[HSE06 + spin-orbit coupling] In0.125Al0.6875Ga0.1875N/In0.25Ga0.75N heterojunction (substrate: GaN(10−10)): electron barrier from In0.125Al0.6875Ga0.1875N into In0.25Ga0.75N = -0.876 eV, calculated band gap of In0.25Ga0.75N = 2.43 eV
[HSE06 + spin-orbit coupling] GaSb/In0.625Al0.125Ga0.25As heterojunction (substrate: In0.55Ga0.45As(001)): electron barrier from GaSb into In0.625Al0.125Ga0.25As = -0.799 eV, hole barrier from GaSb into In0.625Al0.125Ga0.25As = 0.878 eV, calculated band gap of GaSb = 0.650 eV, calculated band gap of In0.625Al0.125Ga0.25As = 0.729 eV
[HSE06 + spin-orbit coupling] GaAs0.3125Sb0.6875/AlAs heterojunction (substrate: In0.6875Al0.3125P(001)): electron barrier from GaAs0.3125Sb0.6875 into AlAs = -0.162 eV, hole barrier from GaAs0.3125Sb0.6875 into AlAs = 1.32 eV, calculated band gap of GaAs0.3125Sb0.6875 = 0.698 eV, calculated band gap of AlAs = 1.85 eV
[HSE06 + spin-orbit coupling] In0.5Ga0.5As/In0.75Ga0.25P heterojunction (substrate: In0.25Al0.75As(001)): electron barrier from In0.5Ga0.5As into In0.75Ga0.25P = 0.311 eV, hole barrier from In0.5Ga0.5As into In0.75Ga0.25P = 0.530 eV, calculated band gap of In0.5Ga0.5As = 0.727 eV, calculated band gap of In0.75Ga0.25P = 1.57 eV
[HSE06 + spin-orbit coupling] In0.25Ga0.75As0.3125P0.6875/In0.4375Al0.5625P heterojunction (substrate: GaAs(001)): electron barrier from In0.25Ga0.75As0.3125P0.6875 into In0.4375Al0.5625P = -0.0661 eV, hole barrier from In0.25Ga0.75As0.3125P0.6875 into In0.4375Al0.5625P = 0.535 eV, calculated band gap of In0.25Ga0.75As0.3125P0.6875 = 1.71 eV, calculated band gap of In0.4375Al0.5625P = 2.18 eV
[HSE06 + spin-orbit coupling] Hg0.4375Mg0.5625Se/ZnTe on ZnTe(001): electron barrier from Hg0.4375Mg0.5625Se into ZnTe = 1.35 eV, hole barrier from Hg0.4375Mg0.5625Se into ZnTe = -0.898 eV, calculated band gap of Hg0.4375Mg0.5625Se = 1.54 eV, calculated band gap of ZnTe = 1.99 eV
[HSE06 + spin-orbit coupling] In0.625Al0.375P/Ge0.96875Sn0.03125 heterojunction (substrate: GaAs(110)) (remark: this method failed a lab check: barrier for electrons): electron barrier from In0.625Al0.375P into Ge0.96875Sn0.03125 = -0.271 eV
[HSE06 + spin-orbit coupling] Al0.3125Ga0.6875As/ZnSe heterojunction (substrate: GaAs(110)) (remark: this method failed a lab check: barrier for electrons): electron barrier from Al0.3125Ga0.6875As into ZnSe = -0.226 eV
[HSE06 + spin-orbit coupling] GaAs0.5625Sb0.4375/In0.9375Al0.0625As heterojunction (substrate: InP(001)): electron barrier from GaAs0.5625Sb0.4375 into In0.9375Al0.0625As = -0.486 eV, hole barrier from GaAs0.5625Sb0.4375 into In0.9375Al0.0625As = 0.260 eV, calculated band gap of GaAs0.5625Sb0.4375 = 0.690 eV, calculated band gap of In0.9375Al0.0625As = 0.465 eV
[HSE06 + spin-orbit coupling] In0.25Ga0.75As0.3125Sb0.6875/In0.25Al0.75Sb heterojunction (substrate: InAs(001)): electron barrier from In0.25Ga0.75As0.3125Sb0.6875 into In0.25Al0.75Sb = 0.782 eV, hole barrier from In0.25Ga0.75As0.3125Sb0.6875 into In0.25Al0.75Sb = 0.108 eV, calculated band gap of In0.25Ga0.75As0.3125Sb0.6875 = 0.336 eV, calculated band gap of In0.25Al0.75Sb = 1.23 eV
[HSE06 + spin-orbit coupling] Ge/Si0.96875Ge0.03125 heterojunction (substrate: Si(001)): electron barrier from Ge into Si0.96875Ge0.03125 = -0.385 eV, hole barrier from Ge into Si0.96875Ge0.03125 = 1.03 eV, calculated band gap of Ge = 0.455 eV, calculated band gap of Si0.96875Ge0.03125 = 1.10 eV
[a dielectric-dependent hybrid + spin-orbit coupling] CaSn0.75Ge0.25O3/PbTiO3 heterojunction (substrate: CaTiO3(001)) (remark: this method failed a lab check: barrier for electrons): electron barrier from CaSn0.75Ge0.25O3 into PbTiO3 = -0.791 eV